Simulation summary

According to rev-vdW-DF2, the (10-10) surface plane of Bi1 Cu1 Yb1 in P6_3mc (15.9 Å thick) has a density of states within about 0.2 eV of the Fermi level of 0.200 states/eV per atom.
At the DFT (r2SCAN) level, the (101) surface of Ta5W4Zn in P4/mmm (6.3 Å film) shows a density of states within about 0.2 eV of the Fermi level of 0.837 states/eV per atom.
According to r²SCAN+SOC, the (101) surface plane of Au1 In4 Rh1 in P4/mmm (14.8 Å thick) (remark: doubtful) has a density of states within about 0.2 eV of the Fermi level of 0.453 states/eV per atom.
At the DFT (r2SCAN) level, Al5 Co4 Ta1 in P4/mmm shows a density of states within about 0.2 eV of the Fermi level of 0.428 states/eV per atom.
At the SOGGA level, the (100) surface plane of As2 Ni7 Ta1 in I4/mmm (5.5 Å thick) shows a density of states within about 0.2 eV of the Fermi level of 0.805 states/eV per atom.
At the vdW-DF-C09 level, a (001) thin film of Ge1 Hf1 Nb2 (slab thickness of about 8 Å, surface indexed in the ordered cell) shows a density of states within about 0.2 eV of the Fermi level of 0.915 states/eV per atom.
At the SCAN+rVV10 level, the (110) surface plane of C1 O1 Ti2 in I4_1/amd (6.0 Å thick) shows a density of states within about 0.2 eV of the Fermi level of 0.551 states/eV per atom.
At the hybrid DFT (HSE06) level, Fe1 La1 in R-3m shows a density of states within about 0.2 eV of the Fermi level of 0.712 states/eV per atom and a spin polarisation near the Fermi level of -11.36 %.